Simulation summary

We ran DFT-LDA on Sn replacing Al (Sn$_{\mathrm{Al}}$) in tetragonal intermetallic YGaAl$_{2}$ [P4/mmm] (on 1 of 16 sublattice sites) and found that its density of states within about 0.4 eV of the Fermi level is 0.359 states/eV per atom.
We ran v2-sregTM on Y replacing Ca (Y$_{\mathrm{Ca}}$) in orthorhombic intermetallic Ca$_{2}$AgCu$_{3}$Sn$_{4}$ [C222] (on 1 of 6 sublattice sites) (remark: doubtful) and found that its density of states within about 0.4 eV of the Fermi level is 0.376 states/eV per atom.
When Au substituting for Ni (6-fold site) in CaNi5In [C2/m] (1 in 30) is calculated with DFT (PBEsol), the density of states within about 0.4 eV of the Fermi level is 1.026 states/eV per atom, the spin polarisation near the Fermi level is -18.17 %, the net spin moment of the cell is 4.969 μB and the largest spin moment on one atom is 0.315 μB.
We ran DFT (PBEsol) on tetragonal intermetallic RuIrCo [I4mm] and found that its density of states within about 0.4 eV of the Fermi level is 1.222 states/eV per atom, its spin polarisation near the Fermi level is -4.02 % and its largest spin moment on one atom is 1.047 μB.
When Hg replacing Au (Hg$_{\mathrm{Au}}$) in tetragonal intermetallic LaAuGa$_{2}$Al$_{4}$ [P4/mmm] (doped with 25% mercury) is calculated with HSE06 hybrid DFT, the density of states within about 0.4 eV of the Fermi level is 0.214 states/eV per atom.
We ran DFT (PBEsol) on tetragonal VCa$_{6}$S$_{4}$O$_{4}$ [I4/mmm] and found that its density of states within about 0.4 eV of the Fermi level is 0.204 states/eV per atom, its spin polarisation near the Fermi level is 99.06 % and its largest spin moment on one atom is 0.841 μB.
When Nb replacing Ta (Nb$_{\mathrm{Ta}}$) in orthorhombic tantalum tungsten silicide (TaWSi) [Pnma] (on 1 of 8 sublattice sites) is calculated with MS0, the density of states within about 0.4 eV of the Fermi level is 0.585 states/eV per atom.
When a neutral Rh monovacancy (V$_{\mathrm{Rh}}$) in orthorhombic intermetallic Y$_{5}$Rh$_{2}$Au [Fmmm] (32 atoms per supercell) is calculated with HSE12, the density of states within about 0.4 eV of the Fermi level is 0.648 states/eV per atom.
When tetragonal intermetallic MgSc$_{2}$Au [P4/mmm] is calculated with r2SCAN meta-GGA, the density of states within about 0.4 eV of the Fermi level is 0.581 states/eV per atom.
We ran r2SCAN+rVV10 on Ba replacing Sr (Ba$_{\mathrm{Sr}}$) in perovskite strontium ferrate(IV) (on 1 of 7 sublattice sites) and found that its density of states within about 0.4 eV of the Fermi level is 0.161 states/eV per atom, its spin polarisation near the Fermi level is 16.06 %, its net spin moment of the cell is 27.55 μB and its largest spin moment on one atom is 3.357 μB.
We ran r2SCAN meta-GGA on trigonal intermetallic Ta$_{2}$NbFe$_{8}$Ga [P3m1] (remark: doubtful) and found that its density of states within about 0.4 eV of the Fermi level is 0.832 states/eV per atom, its spin polarisation near the Fermi level is -0.42 % and its largest spin moment on one atom is 2.408 μB.
When Au replacing Ge (Au$_{\mathrm{Ge}}$) in CuAl2-type iron digermanide (on 1 of 16 sublattice sites) is calculated with HSE06 hybrid DFT, the density of states within about 0.4 eV of the Fermi level is 0.251 states/eV per atom, the spin polarisation near the Fermi level is 11.14 % and the largest spin moment on one atom is 2.498 μB.
We ran rVV10 on UNiPt4 [F-43m] and found that its density of states within about 0.4 eV of the Fermi level is 1.960 states/eV per atom.
When Au replacing Al (Au$_{\mathrm{Al}}$) (site 4 of 4) in monoclinic intermetallic Mo$_{3}$Al$_{8}$ [C2/m] (on 1 of 24 sublattice sites) is calculated with r2SCAN meta-GGA, the density of states within about 0.4 eV of the Fermi level is 0.287 states/eV per atom.
We ran DFT (PBEsol) on Hg replacing In (Hg$_{\mathrm{In}}$) (site 3 of 4) in monoclinic intermetallic PtIn$_{5}$ [C2/m] (on 1 of 20 sublattice sites) and found that its density of states within about 0.4 eV of the Fermi level is 0.281 states/eV per atom.
We ran r2SCAN meta-GGA on orthorhombic intermetallic MgIrLiZn [F222] and found that its density of states within about 0.4 eV of the Fermi level is 0.302 states/eV per atom.
We ran HSE06 hybrid DFT on S replacing Te (S$_{\mathrm{Te}}$) in tetragonal lanthanum indium telluride (La$_{5}$InTe$_{4}$) [I4/m] (on 1 of 16 sublattice sites) and found that its density of states within about 0.4 eV of the Fermi level is 0.365 states/eV per atom.
When tetragonal Al$_{2}$RhIrFe$_{2}$Hf$_{2}$ [P-4m2] is calculated with rev-vdW-DF2, the density of states within about 0.4 eV of the Fermi level is 0.253 states/eV per atom.
When P replacing S (P$_{\mathrm{S}}$) (site 2 of 4) in triclinic Hf$_{2}$S$_{2}$SeTe [P1] (on 1 of 8 sublattice sites) is calculated with HSE06+D3(BJ), the density of states within about 0.4 eV of the Fermi level is 0.146 states/eV per atom.
We ran HSE06 hybrid DFT on a neutral Ti monovacancy (V$_{\mathrm{Ti}}$) in tetragonal intermetallic TiAuAl$_{2}$ [P4/mmm] (32 atoms per supercell) and found that its density of states within about 0.4 eV of the Fermi level is 0.375 states/eV per atom.
When Sb replacing Sn (Sb$_{\mathrm{Sn}}$) in cubic intermetallic La$_{4}$Sn$_{3}$ [I-43d] (on 1 of 12 sublattice sites) is calculated with r2SCAN+SOC, the density of states within about 0.4 eV of the Fermi level is 0.632 states/eV per atom.
We ran SOGGA11 on SrCa3Pt2Pd [R3m] and found that its density of states within about 0.4 eV of the Fermi level is 0.355 states/eV per atom and its energy of mixing from Ca4Pt2Pd and Sr4Pt2Pd in the R-3m structure is 0.181 meV/atom.
We ran DFT (PBEsol) on neutral Ag on the Li site (Ag$_{\mathrm{Li}}$) in rhombohedral lithium iridium silver oxide (LiIr$_{2}$AgO$_{6}$) [R3] (40 atoms per supercell) and found that its density of states within about 0.4 eV of the Fermi level is 0.671 states/eV per atom.
When Nb5MoN6 [P-31m] is calculated with DFT-LDA, the density of states within about 0.4 eV of the Fermi level is 0.342 states/eV per atom.
We ran r2SCAN+SOC on a neutral interstitial B atom (B$_{\mathrm{i}}$) in tetragonal strontium palladium silicide (SrPd$_{4}$Si$_{2}$) [P4$_{2}$/mnm] (28 atoms per supercell) and found that its density of states within about 0.4 eV of the Fermi level is 0.424 states/eV per atom.
When a neutral Hf-on-Al antisite in Hf3PdNiAuAl3 [P3] (27-atom cell) is calculated with HSE06 hybrid DFT, the density of states within about 0.4 eV of the Fermi level is 0.381 states/eV per atom.
We ran r2SCAN meta-GGA on a neutral Ge monovacancy (V$_{\mathrm{Ge}}$) (next to 6 Pt and 2 Si) in monoclinic PdPt$_{7}$Ge$_{2}$Si$_{6}$ [Pm] (32 atoms per supercell) and found that its density of states within about 0.4 eV of the Fermi level is 0.238 states/eV per atom.
We ran r2SCAN+D3(BJ) on a neutral Sn interstitial in Sn3Ge2 [I-4m2] (30-atom cell) and found that its density of states within about 0.4 eV of the Fermi level is 0.113 states/eV per atom.
We ran r2SCAN+SOC on Si substituting for B in Ba2AgB2O6 [C2/m] (1 in 6) (remark: doubtful: the average over energy may be far from the value at the Fermi level itself, and can even change the other way) and found that its density of states within about 0.4 eV of the Fermi level is 0.117 states/eV per atom.
We ran DFT (PBEsol) on orthorhombic intermetallic TiTaW$_{14}$ [Cmmm] and found that its density of states within about 0.4 eV of the Fermi level is 0.418 states/eV per atom.
We ran HSE06 hybrid DFT on CoPdHf3Si4 [Cm] and found that its density of states within about 0.4 eV of the Fermi level is 0.334 states/eV per atom and its energy of mixing from Co2Hf3Si4 and Pd2Hf3Si4 in the C2/m structure is 17.97 meV/atom.
We ran r2SCAN meta-GGA on Ba replacing Sr (Ba$_{\mathrm{Sr}}$) (11-fold site) in tetragonal strontium tin antimonide (Sr$_{3}$Sn$_{4}$Sb) [I4/mcm] (on 1 of 12 sublattice sites) and found that its density of states within about 0.4 eV of the Fermi level is 0.468 states/eV per atom.